Simulation summary

At the r²SCAN+rVV10 level, an unsupported (111) nanosheet comprising 5 cationic layers of orthorhombic Pca21-Hf₀.₅Zr₀.₅O₂ (polar axis: c, ordering: alternate Hf/Zr planes, surface substitution: O → 2 F, count on each face: 4 per 45 Å² cell) (remark: not checked against measurements; includes the effect of the field from its faces' net charge) shows an excess stress per face along the cell's 7.14 Å edge (positive if tensile) of -1.07 N/m, an excess stress per face perpendicular to the cell's 7.14 Å edge (positive if tensile) of -1.46 N/m and a magnitude of the shear excess stress per face along the cell's 7.14 Å edge of 0.09 N/m.